crystal; functional; remark; adatom binding energy at the foot of the step, relative to the free atom (negative if bound) [eV]
individual Mn adatom at the Au(111) B-step with triangular microfacets; DFT-PBEsol; "the same calculation in r2SCAN+rVV10 missed its lab check on metal adatoms; the adatom is metastable, as it's lower once it enters or rearranges the surface"; -3.914
Pt monomer at a close-packed step on Ag(100); RPBE; "the same calculation in r2SCAN+rVV10 missed its lab check on metal adatoms; the adatom is metastable, as it's lower once it enters or rearranges the surface"; -3.954
individual Zn adatom at the Ti(0001) B-step with triangular microfacets; r2SCAN+rVV10; this method missed its lab check on metal adatoms; -2.242
a single Hf adatom at a B step (with a triangular microfacet) of Ru(0001); RPBE; the same calculation in r2SCAN+rVV10 missed its lab check on metal adatoms; -7.004
individual Zn adatom at the Al(111) B-step with triangular microfacets; DFT-PBEsol; the same calculation in r2SCAN+rVV10 missed its lab check on metal adatoms; -1.493
Ta monomer at a close-packed step on Pt(100); RPBE; "the same calculation in r2SCAN+rVV10 missed its lab check on metal adatoms; the adatom is metastable, as it's lower once it enters or rearranges the surface"; -8.963
Nb monomer at a close-packed step on W(110); r2SCAN+rVV10; "this method missed its lab check on metal adatoms; the slab's magnetism may be an artefact"; -7.163
individual Mg adatom at the Zn(0001) B-step with triangular microfacets; r2SCAN+rVV10; this method missed its lab check on metal adatoms; -1.750
single Zr adatom at an A step (with a square microfacet) of Pd(111); RPBE; "the same calculation in r2SCAN+rVV10 missed its lab check on metal adatoms; the adatom is metastable, as it's lower once it enters or rearranges the surface; the slab's magnetism may be an artefact"; -7.886
a single Co adatom at a B step (with a triangular microfacet) of Os(0001); r2SCAN+rVV10; this method missed its lab check on metal adatoms; -4.850
single Ir adatom at an A step (with a square microfacet) of Hf(0001); r2SCAN+rVV10; "this method missed its lab check on metal adatoms; the program warned about an electronic state; the slab's magnetism may be an artefact"; -9.452
Bi monomer at a close-packed step on Mo(110); DFT-PBEsol; the same calculation in r2SCAN+rVV10 missed its lab check on metal adatoms; -5.160
Sn monomer at a close-packed step on Ta(110); r2SCAN+rVV10; "this method missed its lab check on metal adatoms; the slab's magnetism may be an artefact"; -5.372